Simulation summary

Compound & Space group & Method & Refractive index & Birefringence & experiment \\
\hline
BTON & P4mm & r²SCAN, of the electrons alone, at long wavelengths & 2.325 & 0.120 & - \\
barium samarium tantalate & Pn3̄ & r²SCAN, of the electrons alone, at long wavelengths & 2.074 & 0.000 & - \\
Rb2HgF4 & I4/mmm & r²SCAN, of the electrons alone, at long wavelengths & 1.540 & 0.040 & - \\
ErSc₃O₆ & Ibca & r²SCAN, of the electrons alone, at long wavelengths & 2.033 & 0.012 & - \\
tripotassium hexafluoroaluminate & Fm3̄m & r²SCAN, of the electrons alone, at long wavelengths & 1.381 & 0.000 & K3AlF6 (I41/a): refractive index 1.377 (at 589 nm) \\
sodium bismuth disulfide & R3̄m & r²SCAN, of the electrons alone, at long wavelengths & 2.760 & 0.742 & - \\
CaPb2F6 & Immm & r²SCAN, of the electrons alone, at long wavelengths & 1.697 & 0.014 & - \\
Ca₂ScSbO₆ & R3 & r²SCAN, of the electrons alone, at long wavelengths & 1.963 & 0.029 & - \\
calcium tungsten oxide & I4₁/a & r²SCAN, of the electrons alone, at long wavelengths & 1.899 & 0.011 & refractive index 1.93 (scheelite, single crystal, at 589 nm, mean of the principal indices), size of the birefringence 0.016 (scheelite, single crystal, at 589 nm) \\
Sb₂Se₂S & R3̄m & r²SCAN, of the electrons alone, at long wavelengths & 4.188 & 1.440 & - \\
BiAlF₆ & Fm3̄m & r²SCAN, of the electrons alone, at long wavelengths & 1.460 & 0.000 & - \\
Ho₂ZnTiO₆ & P2₁/m & r²SCAN, of the electrons alone, at long wavelengths & 2.211 & 0.089 & - \\